Computed values

G₀W₀@r2SCAN predicts that amorphous InGaZnO4 of low density (5.24 g/cm³) (remark: a learned potential made the glass; larger cells give narrower gaps) has a calculated bandgap with tail states included of 3.08 eV.
HSE06 predicts that amorphous In_1Ga_3Zn_2O_x (remark: a learned potential made the glass; this method's gaps are too narrow, to judge by measurements; larger cells give narrower gaps) has a calculated bandgap with tail states included of 2.83 eV.